[ωB97M-V/SMD//B3LYP-D4 with no outer waters] aqueous conversion of [Sn(HPO4)(H2O)3] (distorted seesaw, singlet, ligand bound by 1 phosphoryl O, protonated at phosphoryl O) to [Sn(HPO4)(H2O)2] (trigonal pyramidal, singlet, ligand bound by 1 phosphoryl O, protonated at phosphoryl O), balanced by liquid water; ligand, in any protonation state: phosphate (remark: not checked against measurements): Gibbs energy change under standard-state conditions at 25 °C = 6.6 kJ mol⁻¹
[ωB97M-V/SMD//B3LYP-D4 with 12 explicit outer waters] the aqueous equilibrium [Al(H2O)6]³⁺ + NH2OH ⇌ [Al(NH2OH)(H2O)5]³⁺ + H2O, ligand, in any protonation state: hydroxylamine (remark: this method missed its lab check; the method's mean absolute error on like measurements is 1.8 log units): log K for binding at 25 °C = 4.3, standard Gibbs free energy of reaction at 25 °C = -24.7 kJ mol⁻¹
[r2SCAN ΔSCF on r2SCAN+rVV10 geometries] bare monoclinic-phase HfO₂ (1̄11) substrate, Cl atom (in Cl2Hf; bonded to Hf, and to Hf of the surface) of the adsorbed product of the step HfCl3* → HfCl2* + Cl* (earlier: HfCl4 dissociates at its bond to Cl), surface coverage 0.76 nm⁻² (remark: not checked against measurements; the product may have lower forms): ΔEB(Cl 2p3/2) relative to Hf-bonded Cl in HfCl₄ gas = -2.37 eV, initial-state contribution to the Cl 2p3/2 core-level shift relative to Cl bonded to Hf in gas-phase HfCl₄ = -1.14 eV, screening contribution to the Cl 2p3/2 binding energy shift with respect to Cl bound to Hf in gaseous HfCl₄ = -1.23 eV
[HSE06 hybrid DFT] regular Si-Si bond near the SiO₂/Si₀.₅Ge₀.₅(001) interface with Si₀.₅Ge₀.₅ strained to Si, 1.6 Å into the Si0.5Ge0.5 from interface 1, at a site bonded to 1 Ge + 1 O + 2 Si (remark: one site in one model): total spin magnetisation in charge state 0 = 0.00 μB, nearest Si–Si spacing across the vacancy for q = 0 = 2.33 angstrom
[RPBE//rev-vdW-DF2] fragmentation of adsorbed Al(CH₃)₂ClF into Al(CH₃)ClF and CH₃ adspecies on Al-terminated RuAl(100): forward barrier Ea,fwd, referenced to the adsorbed reactant = 0.75 eV
[HSE06+rVV10 on r2SCAN+rVV10 geometries] one Ag atom on an unsupported 1H-MoS₂ monolayer in which a single Mo is replaced with Re, adatom binding site, substrate supercell of 81 atoms: HOMO energy referenced to vacuum at the atom-bearing face = -4.47 eV, ε_LUMO relative to E_vac on the atom's side = -4.00 eV
[RPBE ΔSCF on r2SCAN+rVV10 geometries] clean (111) surface of iridium, Cl atom (bonded to Mo, and to Ir of the surface; Cl-Mo 2.41 Å, Cl-surface Ir 2.39 Å; one of 2 alike) of intact adsorbed MoCl5, surface coverage 0.98 nm⁻² (remark: its lab check passed, but had no case like this; may be in another magnetic state): EB(Cl 2p3/2) (EF = 0, calibrated to one experimental line) = 198.33 eV
[optB88-vdW//rev-vdW-DF2] reaction MoH2Cp2* → MoH2(cyclo[CCHCHCHCH])(Cp)* + H* on Mo(110) precovered with 11.4 O per nm², surface cell area 1.75 nm² (remark: the same calculation in rev-vdW-DF2 missed its lab check on clean surfaces' barriers; the layer has a lower arrangement that the search missed; the barrier may be far too high, as the path may not begin at the reactant's lowest pose; the layer rearranges into a higher form than its reference, and a lower one may exist; it binds differently on the clean surface): ETS(covered) − ETS(clean), both relative to the gas phase = 2.73 eV